Calculated properties

formula & symmetry & system & theory & remark & result \\
\hline
WSe₃O₁₂ & R3̄ & - & DFT-PBEsol & - & calculated band gap 1.0 eV \\
PtAg₂Hg₂Cu₃ & Pmmm & - & DFT-r2SCAN & - & volume 16 Å³ per atom \\
WAlO₄ & C2/m & Re(W) defect, on 1 of 6 sublattice sites & AK13 & - & net spin moment of the cell 1 μB; largest spin moment on one atom 0.824 μB \\
Ba3Al2GeSi & C2/c & - & DFT-r2SCAN & - & volume 32 Å³ per atom \\
Zr₃Ni₂Si₄ & C2/m & - & DFT-r2SCAN & - & lattice constant a 9.682 Å; lattice constant b 3.920 Å; lattice constant c 7.672 Å \\
Cu₂AsO₄ & I4₁/amd & Cu(As)⁰ defect, 28-atom supercell, elemental reference states & DFT-r2SCAN & - & formation energy 1.8 eV \\
HfZr2PtTe8 & P3m1 & Bi substituting for Te (site 3 of 8), 1 in 32 & optB86b-vdW & doubtful: it includes the strain energy of another functional's geometry & substitution energy 1.5 eV \\
Re₂SSeTe₂ & - & As(S) defect in a sheet, on 1 of 6 sublattice sites & DFT-HSE06 & doubtful: the cell isn't fully relaxed & substitution energy 1.5 eV \\